Simulation summary

1. titanium nitride TiN [Fm3̄m], vacancy-mediated migration of Ga, N-site substitutional–vacancy pair, vacancy also on the N site: optB86b-vdW on r2SCAN geometries (remark: not checked against measurements; activation energies built on it missed their lab check) Em (3D) 2.89 eV, highest saddle-point energy for solute jumps, relative to the most stable solute–vacancy pair 2.31 eV
2. iridium silicide IrSi [Pnma], Sbᵢ diffusion, lattice constants ordered as b < a < c: RPBE on r2SCAN geometries (remark: not checked against measurements) migration energy along [010] 2.54 eV, Em (3D) 2.77 eV, dissolution energy of Sb at the rate-limiting saddle point (reference: bulk antimony) 5.37 eV
3. Ir-Al compound IrAl [Pm3̄m], vacancy-mediated migration of Rh, Ir-site substitutional–vacancy pair, vacancy also on the Ir site: DFT-r2SCAN (remark: not checked against measurements; the ideal crystal is unstable in this method; an upper bound; activation energies built on it missed their lab check) Em (3D) 5.09 eV, highest saddle-point energy for solute jumps, relative to the most stable solute–vacancy pair 4.90 eV
4. rhombohedral LaAlO3 [R-3c], V migration by the interstitial mechanism, path: the lowest for long-range travel along one line, charge +2: DFT-r2SCAN (remark: not checked against measurements) diffusion energy barrier 0.94 eV
5. diffusion of the interstitial C along the Σ3 (111)[1-10] symmetric tilt grain boundary in fluorite NiSi2: DFT-PBEsol (remark: not checked against measurements; some host atoms leave their sites in the lowest form) migration energy along [11̄0] 0.91 eV, migration energy along [112̄] 0.91 eV, lowest-direction migration energy relative to bulk 0.41 eV, migration barrier in the easiest direction minus the bulk's, plus the segregation energy -1.13 eV
6. rutile GeO2 [P42/mnm], K migration by the interstitial mechanism, path: the lowest for long-range travel along one line, charge +1: DFT-HSE06 (remark: not checked against measurements) diffusion energy barrier 0.22 eV, migration volume ΔVm = ∂Em/∂P 1.1 Å³, strain derivative of the migration barrier for biaxial strain in the (001) plane (tensile positive) -22 meV/%, minimum strain derivative of the migration barrier over orientations, uniaxial stress along [100] (tensile strain positive) -34 meV/%, max. dE_m/dε over orientations (uniaxial stress ∥ [100], tensile ε > 0) 21 meV/%
7. Ru-Al compound RuAl [Pm3̄m], vacancy-mediated migration of Nb, Al-site substitutional–vacancy pair, vacancy also on the Al site: optB86b-vdW on r2SCAN geometries (remark: not checked against measurements; activation energies built on it missed their lab check) Em (3D) 3.53 eV, highest saddle-point energy for solute jumps, relative to the most stable solute–vacancy pair 3.53 eV
8. diffusion of the pair of substitutional Ta and a vacancy on Si sites along the (112)[1-10] symmetric tilt grain boundary in C11b MoSi2: RPBE (remark: not checked against measurements) migration energy along [11̄0] 3.40 eV, migration energy along [111̄] 4.65 eV, lowest-direction migration energy relative to bulk 2.25 eV, migration barrier in the easiest direction minus the bulk's, plus the segregation energy -0.30 eV
9. molybdenum phosphide MoP [P6̄m2], Osᵢ diffusion: DFT-r2SCAN (remark: not checked against measurements) barrier to migration parallel to the (001) plane 1.33 eV, Em (3D) 1.63 eV, dissolution energy of Os at the rate-limiting saddle point (reference: bulk osmium) 8.02 eV
10. body-centered cubic Nb, diffusion of the In_Nb-V_Nb complex, path: the lowest for long-range travel: DFT-PBEsol diffusion energy barrier 0.70 eV
11. Hf [P63/mmc], In migration by the vacancy mechanism, on Hf's site, paired with a vacancy of Hf: RPBE on r2SCAN geometries (remark: not checked against measurements) barrier to migration parallel to the (001) plane 0.90 eV, upper bound on the migration barrier for three-dimensional diffusion 1.03 eV, highest saddle-point energy for solute jumps, relative to the most stable solute–vacancy pair 0.90 eV, solute–vacancy binding energy (positive = attractive) 0.10 eV
12. diffusion of the pair of substitutional Pt and a vacancy on Ni sites along the Σ5 (310)[001] symmetric tilt grain boundary in CsCl-type NiAl: DFT-r2SCAN (remark: not checked against measurements; a path might leave an antisite behind; a lower path may exist) migration energy along [13̄0] 3.10 eV, lowest-direction migration energy relative to bulk -1.24 eV, migration barrier in the easiest direction minus the bulk's, plus the segregation energy -1.83 eV
13. Ru-Al compound Ru₂Al₃ [I4/mmm], vacancy-mediated migration of Os, Al-site substitutional–vacancy pair, vacancy also on the Al site: RPBE on r2SCAN geometries (remark: not checked against measurements; an upper bound; activation energies built on it missed their lab check) barrier to migration parallel to the (001) plane 0.97 eV, upper bound on the migration barrier for three-dimensional diffusion 2.68 eV, highest saddle-point energy for solute jumps, relative to the most stable solute–vacancy pair 0.67 eV
14. nickel silicide Ni₃Si [Pm3̄m], vacancy-mediated migration of Zn, Ni-site substitutional–vacancy pair, vacancy also on the Ni site: optB86b-vdW on r2SCAN geometries (remark: not checked against measurements; an upper bound; activation energies built on it missed their lab check) Em (3D) 0.98 eV, highest saddle-point energy for solute jumps, relative to the most stable solute–vacancy pair 0.57 eV
15. ZrSi2 [Cmcm], Ge migration by the interstitial mechanism, axes c < a < b: DFT-r2SCAN (remark: not checked against measurements) migration energy along [001] 1.44 eV, barrier to migration parallel to the (010) plane 1.56 eV, upper bound on the migration barrier for three-dimensional diffusion 4.24 eV, dissolution energy of Ge at the rate-limiting saddle point (reference: bulk germanium) 4.72 eV
16. niobium silicide NbSi₂ [P6₂22], Pdᵢ diffusion: RPBE on r2SCAN geometries (remark: not checked against measurements) migration energy along [100] 1.22 eV, Em (3D) 1.58 eV, dissolution energy of Pd at the rate-limiting saddle point (reference: bulk palladium) 3.82 eV